DFT results

Ta5W2 intermetallic (space group C2/m, no. 12) / r2SCAN / minimum first-shell distance around W 2.741 Å / maximum first-shell bond length around tungsten 2.815 Å
WOCl2 (space group C2/m) / r²SCAN+rVV10 / minimum first-shell distance around W 1.894 Å / maximum first-shell bond length around tungsten 1.894 Å
W2Mo2NbCrC6 (space group Cm) / r2SCAN / minimum first-shell distance around W 2.167 Å / maximum first-shell bond length around tungsten 2.198 Å
W3CrO12 (space group Cm) / r2SCAN / minimum first-shell distance around W 1.755 Å / maximum first-shell bond length around tungsten 2.182 Å
monoclinic WO3 (space group P2_1/c, no. 14) / PBEsol / minimum first-shell distance around W 1.786 Å / maximum first-shell bond length around tungsten 2.078 Å
tungsten telluride W5Te8 (space group C2/m, no. 12) / r2SCAN / minimum first-shell distance around W 2.649 Å / maximum first-shell bond length around tungsten 3.034 Å